First-principles data

| crystal | space group | theory | bulk modulus [GPa] |
|---|---|---|---|
| monoclinic Mg2Ag3Ga | P2/m, No. 10 | r²SCAN | 74 |
| monoclinic SnSbTeSe2 | P2_1/m, No. 11 | r2SCAN+rVV10 | 25 |
| tetragonal Y5RuAg4 | P4/mmm, No. 123 | r²SCAN | 79 |
| tetragonal CaAl2SiO4(OH)4 | I4_1/a, No. 88 | r²SCAN | 103 |